First-principles data

Mg6P3Br2Cl in R32; GLLB-SC; electron band mass 0.34 m₀
barium calcium ruthenium oxide (Ba3CaRu2O9) in P-3m1, neutral V_{Ba} defect (site 1 of 2), supercell of 30 atoms; DFT-PBEsol (remark: doubtful); electronic density of states near the Fermi level (within about 0.4 eV) 0.559 states/eV per atom
yttrium gallium tin arsenide (Y2GaSn2As) in Amm2, (010) face, t_film = 6.6 Å; DFT-PBEsol; work function φ 3.86 eV
silicon-III; DFT-PBEsol; unit-cell parameter a 6.611 Å; density ρ 2.583 g/cm³; average nearest-neighbor distance ⟨d_NN⟩ 2.343 Å; mean bond length at the Si site for 4-fold coordination 2.367 Å [measured: a = 6.636 Å (bc8), density = 2.559 g/cm³ (Si-III (gamma), cubic, metastable, after pressure release)]
C15 ZrNi2, neutral Ni_{Zr} defect, in the nickel-rich limit, using a cell of 24 atoms; DFT-PBEsol (remark: doubtful: it includes the strain energy of another functional's geometry); E_form -1.16 eV
GaAlNSb in P2221; DFT-PBEsol; enthalpy of formation -0.11 eV per atom
WPb2 intermetallic in P6_222, (0001) face, t_film = 12.7 Å; DFT (LDA); work function φ 4.25 eV
β-zirconium nitride iodide, sheet, number of layers: 2; r2SCAN+rVV10; calculated E_gap 0.99 eV
Mg3Sb2 (magnesium antimonide) in Pn-3m; DFT-r2SCAN; density ρ 3.624 g/cm³; average nearest-neighbor distance ⟨d_NN⟩ 2.866 Å; unit-cell parameter a 6.619 Å; mean bond length at the Sb site for 6-fold coordination 2.866 Å [measured: Mg3Sb2 (α, P-3m1): density = 4.088 g/cm³]
Cu3Au-type PdAu3, neutral Pd_{Au} defect, supercell of 32 atoms; DFT-PBE (remark: doubtful); electronic density of states near the Fermi level (within about 0.4 eV) 0.416 states/eV per atom
TiSi (titanium monosilicide), (010) film, thickness ≈ 8 Å, Mo substituted for the outermost Ti; DFT (LDA); electronic density of states near the Fermi level (within about 0.2 eV) 0.797 states/eV per atom; maximum atom-resolved spin moment 0.000 Bohr magnetons
Mo3Ag2 intermetallic in C2/m, (100) face, t_film = 13.6 Å; PET-OMAD-S (machine-learned potential); surface energy 2.62 J m⁻²
Ta2V3CN4 in I4/mmm, (110) surface, 8.4 Å film; DFT-r2SCAN (remark: doubtful: it includes the strain energy of another functional's geometry); surface energy 1.16 J m⁻²
copper selenide (Cu3Se2) in P-42_1m, (100) face, t_film = 6.4 Å; DFT-PBE; average nearest-neighbor distance ⟨d_NN⟩ 2.348 Å; separation of the film's two opposite outermost atomic planes 6.058 Å; minimum nearest-neighbour distance 2.320 Å
scandium niobium aluminum antimonide (ScNbAl2Sb2) in Pm; MACE-MPA-0 (machine-learned potential); cell volume per atom 20.0 Å³ per atom
Sb2SSeI2 in P2_1/m, neutral Se_{S} defect, supercell of 24 atoms; PBE+D3(BJ); mean outward NN displacement Δr around the defect 0.042 Å; largest host-atom relaxation distance 0.063 Å
TaNbN2 in Amm2, (100) surface, 4.4 Å film; PET-OMat-S (machine-learned potential); surface energy 2.64 J m⁻²
TaMo2S5Se in Cm, sheet, number of layers: 2; PBE+D3(BJ) (remark: doubtful); work function φ 5.85 eV
ordered NbS1.5Se0.5 in P3m1, neutral V_{Nb} defect (next to 3 S and 3 Se), supercell of 24 atoms; rev-vdW-DF2; electronic density of states near the Fermi level (within about 0.4 eV) 0.576 states/eV per atom
scandium indium gallium oxide (ScInGa2O6) in P-3m1, (10-10) face, t_film = 8.6 Å; DFT-PBE; E_vac − E_CBM 4.54 eV
Ti3HfCN3 in R3m, neutral Ti-on-Hf antisite, 32-atom cell; DFT-PBE; electronic density of states near the Fermi level (within about 0.4 eV) 0.379 states/eV per atom
ordered MgS0.6Se0.4 in Cm, (010) face, t_film = 6.1 Å; DFT-r2SCAN (remark: doubtful: it includes the strain energy of another functional's geometry); surface energy 0.64 J m⁻²
PtAgCu3 intermetallic in R3m, (11-20) face, t_film = 4.1 Å; AM05; electronic density of states near the Fermi level (within about 0.2 eV) 0.634 states/eV per atom
TiMg intermetallic in Pm-3m, (110) face, t_film = 11.8 Å; DFT-PBE (remark: doubtful: it includes the strain energy of another functional's geometry); surface energy 1.42 J m⁻²